{"formula": "rhombohedral ordered GaTe0.5Se0.5", "sg": "R3m", "case": "point defect Bi_Se, -1.2% biaxial strain in the (0001) plane (indexed on the ordered cell), 1 in 7", "xc": "rev-vdW-DF2", "substitution energy [eV]": 1.60}
{"formula": "monoclinic NbWSi4 (100)", "sg": "C2/m", "case": "film 16.0 angstroms in thickness", "xc": "PBEsol", "density of states within about 0.2 eV of the Fermi level [states/eV per atom]": 0.443}
{"formula": "tetragonal PdGa5", "sg": "I4/mcm", "case": "point defect In_Pd, substitution level 1/4", "xc": "PBEsol", "lattice constant a [Å]": 6.466, "lattice constant c [Å]": 10.22, "mean distance from the doped site to its 10 nearest neighbours [Å]": 2.827, "change in volume per atom [%]": 4.910}
{"formula": "rhombohedral InGaS3", "sg": "R32", "case": "neutral point defect Ga_In, 30-atom host supercell, chemical potentials taken from the elemental phases", "xc": "AM05", "remark": "doubtful: it includes the strain energy of another functional's geometry", "defect formation energy [eV]": 0.07}